| compound | space group | functional | result |
|---|---|---|---|
| β-lithium hexafluorovanadate(III) | - | r²SCAN | unit cell dimension a 14.23 Å; b lattice parameter 8.611 Å; unit-cell parameter c 10.05 Å |
| Y2AgGa9 | P4/mmm, no. 123 | r²SCAN | unit cell dimension a 4.211 Å; unit-cell parameter c 12.62 Å |